Computed values

- nitrogen on the oxygen site near the interface of a-Al<sub>2</sub>O<sub>3</sub> on a-InGaZn<sub>4</sub>O<sub>7</sub>, d = 6.4 Å from interface 1 into a-InGaZn<sub>4</sub>O<sub>7</sub>, first shell 1 Ga / 1 In / 2 Zn: TASK (remark: one site in one model; shallow levels aren't counted; a nearby site is lower; a lower state of another sort isn't counted; includes a wider rearrangement of the stack; a more oxidized form may be more stable) equilibrium trap charge state with E<sub>F</sub> at E<sub>v</sub> of a-InGaZn<sub>4</sub>O<sub>7</sub> 5 e, equilibrium charge state at E<sub>F</sub> = E<sub>C</sub> in a-InGaZn<sub>4</sub>O<sub>7</sub> -1 e